| Compound | Space group | Theory | Remark | Result |
|---|---|---|---|---|
| La6Ge2RuS14 | P3 | DFT (r2SCAN) | signs depend on the cell's orientation | piezoelectric constant e11 0.00 C/m2; piezoelectric constant e14 0.04 C/m2; piezoelectric constant e15 0.20 C/m2; piezoelectric constant e22 -0.03 C/m2; piezoelectric constant e31 0.53 C/m2; piezoelectric constant e33 -0.37 C/m2 |
| Ag2FeSnS4 | I-42m | r2SCAN and PBEsol+U | signs depend on the cell's orientation | piezoelectric constant e14 0.19 C/m2; piezoelectric constant e36 0.20 C/m2 |
| NiCO4 | P2_1 | r2SCAN+U and HSE06 | signs depend on the cell's orientation | piezoelectric constant e34 -0.01 C/m2; piezoelectric constant e36 -0.01 C/m2 |
| half-Heusler FeTiTe | - | DFT (r2SCAN) | signs depend on the cell's orientation | piezoelectric constant e14 1.81 C/m2 |
| SnV4O12 | C2 | DFT (r2SCAN) | signs depend on the cell's orientation | piezoelectric constant e14 -0.07 C/m2; piezoelectric constant e16 0.07 C/m2; piezoelectric constant e21 -0.22 C/m2; piezoelectric constant e22 0.35 C/m2; piezoelectric constant e23 0.19 C/m2; piezoelectric constant e25 -0.01 C/m2 |
| RuAsP | Pmn21 | DFT (r2SCAN) | signs depend on the cell's orientation | piezoelectric constant e15 -0.02 C/m2; piezoelectric constant e24 0.04 C/m2; piezoelectric constant e31 -0.15 C/m2; piezoelectric constant e32 -0.09 C/m2; piezoelectric constant e33 0.04 C/m2 |
| Ba2Ga2SiO7 | P2_1 | DFT (r2SCAN) | signs depend on the cell's orientation | piezoelectric constant e34 -0.02 C/m2; piezoelectric constant e36 0.15 C/m2 |